DFT results

* single K atom adsorbed on a suspended 2H-MoS₂ monolayer: rev-vdW-DF2 thermodynamically stable charge state with the Fermi level at mid-gap 1 e
* S-site As in free-standing 2H-WS₂ single layer: rev-vdW-DF2 thermodynamically stable charge state with the Fermi level at mid-gap -1 e
* Mo_W+V_Se defect complex in free-standing 2H-WSe₂ single layer: HSE06 hybrid DFT thermodynamically stable charge state with the Fermi level at mid-gap 0.00 e, highest accessible stable charge state q 0.00 e, lowest stable charge state -1 e